DFT results

Calculations on Au2GaBS4 (I-4) with r2SCAN yield a hole mass (harmonic mean over directions) of 0.754 m_e.
Calculations on Mg3Zn3S2Te4 (Cm) with vdW-DF2 (remark: doubtful) yield a hole mass (harmonic mean over directions) of 0.547 m_e.
With HSE06, we obtain for ordered In0.8Al0.2N (Imm2) a hole mass (harmonic mean over directions) of 0.798 m_e.
Calculations on Mg5ZnTe3Se3 (R3) with LDA yield a hole mass (harmonic mean over directions) of 0.370 m_e.
Calculations on Sr2SF2 (P-3m1) with TASK (remark: doubtful) yield a hole mass (harmonic mean over directions) of 1.695 m_e.
With rVV10, we obtain for MgIn2SiO6 (R3) a hole mass (harmonic mean over directions) of 4.130 m_e.
Calculations on Be2Si2PBi3 (C2) with rVV10 yield a hole mass (harmonic mean over directions) of 0.147 m_e.
With r2SCAN, we obtain for Cd2Mg2STe3 (Pmm2) a hole mass (harmonic mean over directions) of 0.378 m_e.
With SCAN, we obtain for MgBeC4 (Cmmm) a hole mass (harmonic mean over directions) of 1.502 m_e.
Calculations on K3MgCdBiO6 (C2) with HSEsol (remark: doubtful) yield a hole mass (harmonic mean over directions) of 1.824 m_e.
Calculations on Ge2Bi2S2Te3 (R3m) with r²SCAN+rVV10 (remark: doubtful: two programs disagree under rVV10) yield a hole mass (harmonic mean over directions) of 0.423 m_e.
With r2SCAN, we obtain for CsGeSbBr6 (P312) (remark: doubtful) a hole mass (harmonic mean over directions) of 4.598 m_e.
With PBEsol, we obtain for YIn4P5 (I-4m2) a hole mass (harmonic mean over directions) of 0.363 m_e, an elastic constant C11 of 106.1 GPa, an elastic constant C12 of 32.20 GPa, an elastic constant C13 of 52.79 GPa and an elastic constant C33 of 90.83 GPa.
Calculations on NaLiNb2S4 (P-3m1) with TASK yield a hole mass (harmonic mean over directions) of 0.609 m_e.
Calculations on NaIrTe2 (P63/mmc) with SCAN (remark: doubtful) yield a hole mass (harmonic mean over directions) of 0.546 m_e.
With HSE06+D3(BJ), we obtain for Cu2TiCl6 (R3) (remark: doubtful) a hole mass (harmonic mean over directions) of 1.314 m_e.